When Cu2InAlO4 in P-3m1 is calculated with r2SCAN meta-GGA, the density is 5.88 g/cm³, the energy above competing phases is 122 meV/atom and the cohesive energy is 4.83 eV/atom.
We ran r2SCAN+U, at 300 K with vibrations on Mg2NiTa2O8 in C2/c and found that its volume at 300 K with vibrations by r2SCAN+U is 11.08 Å³ per atom.
We ran r2SCANh on Ag2HgSiTe2Se2 in C2 and found that its calculated band gap is 0.9 eV.
When YTiNbO6 in P21/c is calculated with r2SCAN meta-GGA, the formation energy is -3.4 eV per atom.
When Na2PdSe2 in Cmc21 is calculated with Boltzmann equation in r2SCAN+rVV10, the share of the lattice thermal conductivity that is tunnelling between modes at 300 K by the Boltzmann equation in r2SCAN is 9.00 %, the ratio of the best direction's lattice thermal conductivity to the worst's at 300 K by the Boltzmann equation in r2SCAN is 4.92, the lattice thermal conductivity in its worst direction at 300 K by the Boltzmann equation in r2SCAN is 0.77 W/(m K), the mean width of the phonons, as a share of their frequency, at 300 K by the Boltzmann equation in r2SCAN is 3.40 % and the mean lattice thermal conductivity in r2SCAN with dispersion forces at 300 K is 1.84 W/(m K).
When YZr2N3 in I4/mmm is calculated with r2SCAN with the coupling to phonons, the Sommerfeld coefficient γ in r2SCAN, with any correction for spin-orbit coupling is 6.01 mJ/(mol K²).
We ran r2SCAN+rVV10 on La2PdGa3 in Fmmm and found that its density is 7.10 g/cm³, its energy above competing phases is 42 meV/atom, its cohesive energy is 4.47 eV/atom and its states at Fermi level is 0.62 per eV per atom.
When GeH4 in P212121 is calculated with HSE06 hybrid DFT, the calculated least direct gap is 7.24 eV.
When the (2 1 1) face of La2GeTe4 in I-42d is calculated with r2SCAN+rVV10 (remark: perhaps lowered by a distortion), the surface energy is 0.4 J/m².
We ran r2SCAN meta-GGA on the (-1 1 1) face of Ni7PdSi8 in P-1 (spin-restricted) and found that its surface energy is 1.6 J/m².
When Cu2GaAlS4 in I-4 is calculated with an optimally tuned hybrid (PBE-based), the tuned share of exact exchange at short range is 26.1 % and the spread of the Wannier function that it's tuned on is 3.38 Å².
When Sr3Ga in P63/m is calculated with r2SCAN meta-GGA, the volume is 40 Å³ per atom.